First-principles data

Zn2Pb2SSe3 (space group P3m1) by SOGGA11 => V/N 31.3 Å³ per atom
HgPb$_{2}$Sn$_{3}$Te$_{5}$Se (space group Cm, #8) by r2SCAN => ρ 7.318 g/cm³, average nearest-neighbor distance 3.065 Å, cell parameter a 19.94 Å, lattice parameter b 4.447 Å, cell length c 8.861 Å, lattice angle β of the conventional cell 102.8 degrees
Zr$_{4}$WGe$_{3}$ (space group I4/mcm, #140) by r2SCAN => cell parameter a 10.54 Å, cell length c 5.313 Å, ρ 8.626 g/cm³, average nearest-neighbor distance 2.732 Å
RbLiPb$_{2}$S$_{3}$ (space group Cm, #8) by rVV10 => electron effective mass m* 0.73 m_0
ZrRuSi (space group Pnma, #62), +1.2% uniaxial strain parallel to [001] by PBEsol => DOS near E$_{F}$ (about ±0.4 eV) 0.563 states/eV per atom, strain energy 0.837 meV atom⁻¹, axial stress under uniaxial loading (tensile positive) 1.389 GPa
Be2Zn3S5 (space group R3m) by TASK => calculated electronic band gap 4.09 eV
GaAlBSb$_{3}$ (space group Cm, #8) by HSE06 => E$_{f}$ 0.03 eV per atom
Zn$_{5}$HgSe$_{3}$Te$_{3}$ (space group P3m1, #156) by HSE06 => calculated smallest direct gap 1.173 eV
Au$_{3}$Ag$_{4}$Zn$_{2}$In$_{3}$ (space group P3m1, #156) by r2SCAN => V/N 18.6 Å³ per atom
BaCaRuAlO$_{6}$ (space group F$\bar{4}$3m, #216) by rVV10 (remark: not the ground state) => V/N 12.0 Å³ per atom
V$_{2}$Pd$_{2}$GeSi (space group Pmc2$_{1}$, #26) by r2SCAN => calculated electronic band gap 0.00 eV
Hg$_{3}$Ga$_{2}$O$_{6}$ (space group R$\bar{3}$c, #167) by HSE06 => V/N 19.2 Å³ per atom